The (11-20) face of titanium phosphide (TiP) (space group P63/mmc) (5.2 Å thick) was studied in DFT (PBEsol), where its WF equals 4.40 eV.